With r2SCAN, we obtain for W_i in amorphous Zr2Al2O7 (net charge +1, mean of per-cell minimum-energy sites) (remark: a learned potential made the glass) a Bader charge on the W atom of 1.48 e and a total spin magnetic moment of 1 μ_B.
Calculations on a surface W atom (bonded to 10 W, and to O and C of the adsorbate; level with the adsorbate-free surface's top heavy atom; one of 2 alike) beside reacted COS (split into CO (on W) and S (on W)) on bare W(110) (coverage 0.88 per nm²) with r²SCAN on r²SCAN+rVV10 geometries (remark: other products may be lower) yield a ground-state partial charge on W from Bader analysis of 0.25 e, an atoms-in-molecules (AIM) charge on W with the core vacancy present and its charge counted of -0.31 e and a peak-to-peak variation of the initial-state tungsten 4f7/2 shift among like atoms of 0.13 eV.
Calculations on one extra W atom in tetragonal iridium oxide (IrO2) in P42/mnm (on an Ir site, having kicked out the Ir atom) with r2SCAN yield a Bader charge on W of 2.70 e, a W magnetic moment of 0 μ_B, an Ω_rel of 16.5 Å^3, a shortest W-O interatomic distance of 1.89 angstrom and a shortest W-Ir interatomic distance of 2.40 angstrom.
Calculations on interstitial W diffusion in tetragonal Ta4N3 in I4/mmm (ordered-vacancy NaCl-type structure) with r2SCAN yield a Bader charge of W in the lowest-energy configuration of -0.20 e, a W magnetic moment in the lowest-energy configuration of 0 μ_B, a relaxation volume in the lowest-energy state of 20.2 Å^3, a nearest tungsten-nitrogen separation in the lowest-energy state of 2.28 angstrom and a nearest tungsten-tantalum separation in the lowest-energy state of 2.38 angstrom.
With r²SCAN on r²SCAN+rVV10 geometries, we obtain for a W atom (in F4W; bonded to 4 F, and to 2 O of the surface) of the adsorbed product of the step WF5* → WF4* + F* (earlier: WF6 dissociates at its bond to F) on unfunctionalized (10-10) face of ZnO in the wurtzite structure (surface concentration Γ = 0.75 nm⁻²) (remark: the product may have lower forms) a ground-state partial charge on W from Bader analysis of 3.23 e.
With r2SCAN, we obtain for a substitutional W impurity at the Al site in hexagonal Ti2AlC in P63/mmc a Bader charge on W of -1.91 e, a W magnetic moment of 0 μ_B, an Ω_rel of -3.4 Å^3, a shortest W-Ti interatomic distance of 2.77 angstrom and a shortest W-Al interatomic distance of 2.83 angstrom.
With r²SCAN on r²SCAN+rVV10 geometries, we obtain for a W atom (in Cl4W; bonded to 4 Cl, and to N and Ti of the surface) of reacted WCl6 (split into Cl4W (on N and Ti) and 2 × Cl (on Ti)) on clean TiN(100) surface (surface concentration Γ = 0.86 nm⁻²) (remark: other products may be lower) a ground-state partial charge on W from Bader analysis of 1.47 e, an atoms-in-molecules (AIM) charge on W with the core vacancy present and its charge counted of 1.08 e and an increase in the adsorbate's Bader electron population with the core hole (an overestimate of the charge transfer) of 1.22.
Calculations on one W interstitial in organosilicate glass (SiCOH) with one CH3 per Si (q = +1 e, averaged over the simulation cells) with r2SCAN (remark: the glass is a bond-switching model) yield a Bader charge on the tungsten (W) atom before migration of 1.75 e, a N↑ − N↓ in the initial state of migration of 1 μ_B, a distance between W and the closest neighboring atom in the initial configuration for migration of 1.68 angstrom and a host strain energy at the start of the migration path of 9.36 eV.
Calculations on an added W atom in Ni3Si in Pm-3m (having taken the site of one Ni, which it pushed off) with r2SCAN yield a Bader charge on W of 0.80 e, a W magnetic moment of 0.07 μ_B, an Ω_rel of 25.6 Å^3, a shortest W-Ni interatomic distance of 2.50 angstrom and a shortest W-Si interatomic distance of 2.62 angstrom.
With r2SCAN, we obtain for W_i in amorphous In2O3 (net charge +6, mean of per-cell minimum-energy sites) (remark: a learned potential made the glass) a Bader charge on the W atom of 3.11 e and a total spin magnetic moment of 0.0 μ_B.
With r2SCAN, we obtain for W_i in amorphous Ta3N5 (net charge +2, mean of per-cell minimum-energy sites) (remark: a learned potential made the glass; charge or spin leaves the guest in some cells) a Bader charge on the W atom of 2.30 e and a total spin magnetic moment of 0.0 μ_B.
With r2SCAN, we obtain for a pair made of a substitutional Re impurity at the W site and a Se monovacancy in 2H-tungsten diselenide (2H polytype, at the measured lattice, charge -1, atom: W with 5 Se at 2.49 to 2.59 Å and 1 W at 2.87 Å, 2.4 Å from the defect) a ground-state q_Bader(W) of 0.94 e and a Bader charge difference Δq of W (defective minus pristine crystal) of -0.14 e.
Calculations on W diffusing by the vacancy mechanism in orthorhombic iridium monosilicide (IrSi) in Pnma (Ir sublattice, paired with V_Ir, lattice parameters b < a < c) with r2SCAN yield a q_Bader(W) at the transition state of 0.38 e, a transition-state tungsten magnetic moment of 1.08 μ_B, a relaxation volume ΔV_rel at the transition state of 6.3 Å^3, a minimum W-Si distance at the transition state of 2.32 angstrom and a minimum W-Ir distance at the transition state of 2.75 angstrom.
Calculations on W_i in amorphous GeSe (net charge +4, mean of per-cell minimum-energy sites) with r2SCAN (remark: a learned potential made the glass) yield a Bader charge on the W atom of 1.07 e and a total spin magnetic moment of 0.0 μ_B.